Simulation summary

We ran GGA-PBEsol on CdAg3 (C2/m) and found that its heat of formation is -0.05 eV atom⁻¹.
We ran PET-MAD-S 1.6+D3(BJ) (machine-learned potential) on Fr<sub>3</sub>HF<sub>2</sub> (P-3m1, no. 164) and found that its heat of formation is -1.87 eV atom⁻¹.
We ran GGA-PBEsol on GaPbIO<sub>6</sub> (P312, no. 149) and found that its heat of formation is -1.13 eV atom⁻¹.
When six-layer hexagonal BaRuO<sub>3</sub> is calculated with BEEF-vdW (remark: doubtful: it includes the strain energy of another functional's geometry), the heat of formation is -1.85 eV atom⁻¹.
When In<sub>3</sub>Al<sub>2</sub>P<sub>5</sub> (indium aluminum phosphide) (R-3m, no. 166) is calculated with MS1, the heat of formation is -0.08 eV atom⁻¹.
When Ni<sub>4</sub>S (nickel sulfide) (P-42<sub>1</sub>c, no. 114) is calculated with r²SCAN, the heat of formation is -0.10 eV atom⁻¹.
When Zn<sub>6</sub>SSe<sub>2</sub>Te<sub>3</sub> (Pm, no. 6) is calculated with PET-OMat-S (machine-learned potential), the heat of formation is -0.58 eV atom⁻¹.
When intermetallic VNb<sub>3</sub>Mo<sub>3</sub>Al (R3, no. 146) is calculated with RPA@r2SCAN, the heat of formation is -0.13 eV atom⁻¹.
When InCuGa<sub>2</sub>Te<sub>4</sub> (indium copper gallium telluride) (I-42m, no. 121) is calculated with PET-OMat-S (machine-learned potential), the heat of formation is -0.17 eV atom⁻¹.
When Pb<sub>2</sub>Sb<sub>2</sub>S<sub>3</sub>Po<sub>2</sub> (P-3m1, no. 164) is calculated with mBEEF (remark: doubtful: it includes the strain energy of another functional's geometry), the heat of formation is -0.27 eV atom⁻¹.
When MgZnSnO<sub>4</sub> (magnesium zinc tin oxide) (Cm, no. 8) is calculated with r2SCAN+rVV10 (remark: doubtful: it includes the strain energy of another functional's geometry), the heat of formation is -2.18 eV atom⁻¹.
We ran r2SCAN+D3(BJ) on C<sub>16</sub>H<sub>22</sub>Br<sub>6</sub>F<sub>2</sub>N<sub>2</sub>Sn (P-1, no. 2) and found that its heat of formation is -0.38 eV atom⁻¹.
When intermetallic Cr<sub>2</sub>Pt<sub>9</sub>Cu (I4/mmm, no. 139) (I4/mmm order with 56% unlike pairs) is calculated with GGA-PBEsol, the heat of formation is -0.20 eV atom⁻¹.
We ran GGA-PBEsol on AgCu2SnSe4 (I-42m) and found that its heat of formation is -0.22 eV atom⁻¹.
When intermetallic LiPtSn (F-43m, no. 216) is calculated with SCAN+rVV10, the heat of formation is -0.69 eV atom⁻¹.
We ran GGA-PBEsol on Ca<sub>2</sub>CdPt<sub>4</sub>Ge<sub>3</sub> (calcium cadmium platinum germanide) (P-4m2, no. 115) and found that its heat of formation is -0.73 eV atom⁻¹.
When intermetallic Ca<sub>5</sub>PdAu<sub>4</sub> (P4/mmm, no. 123) is calculated with GGA-PBEsol, the heat of formation is -0.73 eV atom⁻¹.
We ran PET-OMat-S (machine-learned potential) on PbZn<sub>4</sub>S<sub>4</sub>Te (Imm2, no. 44) and found that its heat of formation is -0.61 eV atom⁻¹.
We ran HSE on Ni3Se4 (Fd-3m) and found that its heat of formation is -0.33 eV atom⁻¹.
When W<sub>2</sub>Co<sub>3</sub>NiSi<sub>6</sub> (tungsten cobalt nickel silicide) (R3m, no. 160) is calculated with MACE-MPA-0 (machine-learned potential), the heat of formation is -0.25 eV atom⁻¹.
We ran r²SCAN on Ta<sub>3</sub>Ir<sub>3</sub>Ge<sub>2</sub>Si (P-62m, no. 189) and found that its heat of formation is -0.53 eV atom⁻¹.
We ran LDA on InSnCrH6 (P-6m2) (remark: doubtful: it includes the strain energy of another functional's geometry) and found that its heat of formation is 0.17 eV atom⁻¹.
We ran HSE on intermetallic Nb<sub>8</sub>Re (I4/mmm, no. 139) and found that its heat of formation is -0.11 eV atom⁻¹.
When Rb<sub>3</sub>OsO<sub>4</sub> (rubidium osmium oxide) (I4/mmm, no. 139) is calculated with SCAN+rVV10 (remark: doubtful: it includes the strain energy of another functional's geometry), the heat of formation is -1.51 eV atom⁻¹.
We ran PET-OMat-S (machine-learned potential) on intermetallic Pd<sub>2</sub>Pb (P6<sub>3</sub>/mmc, no. 194) and found that its heat of formation is -0.21 eV atom⁻¹.
We ran HSE on MgHg<sub>3</sub>S<sub>4</sub> (magnesium mercury sulfide) (R3m, no. 160) and found that its heat of formation is -0.54 eV atom⁻¹.
When Hf4TiBN4 (I4/m) is calculated with RPA@r2SCAN, the heat of formation is -1.58 eV atom⁻¹.
We ran LAK on intermetallic Ru<sub>2</sub>AgNiAl<sub>4</sub> (P4mm, no. 99) (remark: doubtful: it includes the strain energy of another functional's geometry) and found that its heat of formation is -0.53 eV atom⁻¹.
We ran PET-OMAD-S (machine-learned potential) on intermetallic LuYIn<sub>6</sub> (P4/mmm, no. 123) and found that its heat of formation is -0.43 eV atom⁻¹.
When AgLi2IrH6 (P-3m1) is calculated with SevenNet-0 (machine-learned potential), the heat of formation is -0.32 eV atom⁻¹.
When 1T-NbSe<sub>2</sub> (P-3m1, no. 164) is calculated with RPA@r2SCAN, the heat of formation is -0.90 eV atom⁻¹.
We ran GGA-PBEsol on Rb<sub>2</sub>VBr<sub>2</sub>I<sub>4</sub> (I4/mmm, no. 139) and found that its heat of formation is -1.18 eV atom⁻¹.